CuBS2 (Pna21) | DFT-r2SCAN | ΔE vs. competing phases -12 meV/atom
Cu5AuGa2Al4O12 (P2/m) | DFT-r2SCAN | ΔE vs. competing phases 34 meV/atom
HgF₂·H₂O (P2₁/c, No. 14) | r²SCAN+rVV10 | ΔE vs. competing phases 33 meV/atom
Ni₃Ge₂Si (P2₁/c, No. 14) | DFT-r2SCAN | ΔE vs. competing phases 21 meV/atom | cohesive energy 4.73 eV per atom